Computed values

Compound  Space group  System  Theory  Remark  Orbital MR (B ⊥ I, Bλ = 100 T nm, three-axis average) [%]  Orbital MR (B ⊥ I, Bλ = 1000 T nm, three-axis average) [%]  Ordinary (orbital) longitudinal magnetoresistance averaged over three axes at a field–mean-free-path product of 100 T nm [%]  Ordinary (orbital) longitudinal magnetoresistance averaged over three axes at a field–mean-free-path product of 1000 T nm [%]
La10Si8O3  P6/mmm  r2SCAN structure  LAK + Boltzmann transport with a constant mean free path  not checked against measurements  5.3  100  3.0  33
PdMg₂La  Cmcm, no. 63  r2SCAN-relaxed structure, a < c < b  PBEsol + Boltzmann transport with a constant mean free path  not checked against measurements  4.0  91  2.2  33
SrPdSi  P213  r2SCAN structure  HSE06 + Boltzmann transport with a constant mean free path  not checked against measurements  0.94  44  0.45  10
Ta₃Li₂N₅  C2/m, no. 12  crystal structure from r²SCAN, cell edges b, c, a in order of increasing length  PBEsol + Boltzmann transport with a constant mean free path  not checked against measurements  2.4  52  0.69  14
Ni₄Nb₅P₄  I4/m, no. 87  DFT-r2SCAN optimised crystal structure  LAK + Boltzmann transport with a constant mean free path  not checked against measurements  2.6  63  1.3  23
PtIn  C2/m  r2SCAN structure, axes b < c < a  PBEsol + Boltzmann transport with a constant mean free path  not checked against measurements  2.3  57  1.4  30
W2As3  C2/m  r2SCAN structure, axes b < c < a  HSE06 + Boltzmann transport with a constant mean free path  not checked against measurements  1.9  68  1.1  29
TiIrGe  Pnma  r2SCAN structure, axes b < a < c  PBEsol + Boltzmann transport with a constant mean free path  not checked against measurements  0.98  35  0.68  18